Calculated properties

LAK on r2SCAN geometries gives Ti-doped InAs (F-43m, 5.6×10²⁰ cm⁻³, 3.12% of In sites substituted) (periodic array of neutral dopants, at the undoped r2SCAN+rVV10 lattice, site symmetry -42m, no spin-orbit coupling) (remark: not checked against measurements; another form is close in energy, and other methods may prefer it) an ε̄_d(maj) − E_V of the Ti d level in the conduction band, majority spin of 1.65 eV, a bottom of the majority-spin Ti d level in the conduction band, above the valence band edge of 1.20 eV, a top of the spin-majority Ti d-derived band in the CB, measured from the VBM of 2.39 eV, an occupancy of the Ti d level in the conduction band, majority spin of 0.0 % and a fraction on Ti of the Ti d level in the majority-spin conduction band of 60 %.